Calculated properties

According to B3LYP-D4/C-PCM with no outer waters, aqueous [CrCl(OH)3(H2O)2]⁻ (octahedral, quartet) has a Cr-Cl distance of 2.477 Å, a shortest Cr–OH bond length of 1.916 Å, a largest Cr–O(hydroxido) bond distance of 1.923 Å, a shortest Cr–OH2 bond length of 2.158 Å and a max. chromium–water bond length r(Cr–O$_w$) of 2.164 Å.